- O vacancy with added S near the amorphous HfO2/amorphous In2O3 interface, 2.0 angstroms inside the HfO2 (amorphous) from interface 1: HSE06 (remark: one site in one model; a metastable level; includes a wider rearrangement of the stack; this method missed its lab check) transition level above valence band of amorphous In2O3 (+3/+2) 0.97 eV